Calculated properties

Q: What does r2SCAN+rVV10 give for a (10$\bar{1}$0) slab of Ba$_{3}$ScSbTeS$_{3}$ (P$\bar{3}$)?
A: The surface energy is 0.54 J/m2.

As measured, SiO2 (phase not stated) has a mean surface energy of 0.307 J/m² (silica).
Q: What does r2SCAN meta-GGA give for a (100) slab of SiO$_{2}$ (I$\bar{4}$2d) (remark: may be polar)?
A: The surface energy is 3.25 J/m2.

Q: What does r2SCAN+rVV10 give for the (101) surface of NaInGeSe4 (I-4) (remark: perhaps lowered by a distortion)?
A: The surface energy is 0.59 J/m2.

Task: estimate the r2SCAN meta-GGA result for a (011) slab of AlTaO$_{4}$ (P2/c).
Answer: surface energy 1.29 J/m2

Q: What does r2SCAN meta-GGA give for a (0001) slab of ScAsS (P3m1)?
A: The surface energy is 0.06 J/m2.

Task: estimate the r2SCAN meta-GGA result for a (10$\bar{2}$) slab of Ga$_{3}$Al$_{3}$O$_{8}$ (P$\bar{1}$).
Answer: surface energy 1.07 J/m2

Task: estimate the r2SCAN meta-GGA result for a (221) slab of Rb$_{2}$Mo$_{3}$O$_{10}$ (C2/c) (remark: perhaps lowered by a distortion).
Answer: surface energy 0.25 J/m2

Q: What does r2SCAN meta-GGA give for a (110) slab of Sr$_{3}$RuO$_{5}$ (P4/mmm)?
A: The surface energy is 0.91 J/m2.

Task: estimate the r2SCAN meta-GGA result for a (10$\bar{1}$1) slab of Ti$_{4}$SiAs$_{3}$ (P$\bar{6}$m2).
Answer: surface energy 1.32 J/m2

Task: estimate the r2SCAN+rVV10 result for a (103) slab of Y$_{3}$SbTe$_{2}$ (Immm).
Answer: surface energy 0.63 J/m2

Q: What does r2SCAN meta-GGA give for a (10$\bar{1}$) slab of Sr$_{2}$MgTeO$_{6}$ (C2/m)?
A: The surface energy is 1.38 J/m2.

Q: What does r2SCAN meta-GGA give for a (011) slab of CoAlSi (Aea2) (nonmagnetic calculation)?
A: The surface energy is 1.83 J/m2.

Q: What does r2SCAN meta-GGA give for a (1$\bar{1}$0) slab of CuBeSi$_{3}$As$_{5}$ (P1) (remark: may be polar)?
A: The surface energy is 0.95 J/m2.

Task: estimate the DFT (PBEsol) result for a (104) slab of Ta$_{4}$NbRe$_{3}$ (P4/mmm).
Answer: surface energy 3.16 J/m2

Task: estimate the r2SCAN+rVV10 result for a (01$\bar{1}$2) slab of NaGeN (R3m) (remark: may be polar).
Answer: surface energy 1.16 J/m2

Task: estimate the r2SCAN+rVV10 result for a (0001) slab of AgBi$_{5}$Te$_{2}$ (P$\bar{3}$m1).
Answer: surface energy 0.23 J/m2

Q: What does r2SCAN meta-GGA give for a (001) slab of Zr$_{3}$TiN$_{4}$ (I4/mmm)?
A: The surface energy is 1.55 J/m2.

Q: What does r2SCAN+rVV10 give for a (31$\bar{1}$) slab of GeSiB$_{5}$ (C2) (remark: may be polar)?
A: The surface energy is 2.33 J/m2.

Q: What does r2SCAN meta-GGA give for a (021) slab of Ag$_{5}$InSn (C2/c)?
A: The surface energy is 0.78 J/m2.

Q: What does r2SCAN meta-GGA give for a (11$\bar{2}$0) slab of SrHg$_{4}$Cd (P$\bar{6}$) (remark: perhaps lowered by a distortion)?
A: The surface energy is 0.47 J/m2.

Q: What does r2SCAN+rVV10 give for a (101) slab of AgHg$_{2}$InS$_{4}$ (I$\bar{4}$2m)?
A: The surface energy is 0.41 J/m2.

Task: estimate the r2SCAN+rVV10 result for a (201) slab of InSb (Pbam).
Answer: surface energy 0.50 J/m2

Task: estimate the r2SCAN meta-GGA result for a (100) slab of CaGeN$_{2}$ (Pna2$_{1}$).
Answer: surface energy 1.11 J/m2

Task: estimate the r2SCAN meta-GGA result for a (01$\bar{1}$2) slab of T2-MgAl$_{2}$C$_{2}$.
Answer: surface energy 1.75 J/m2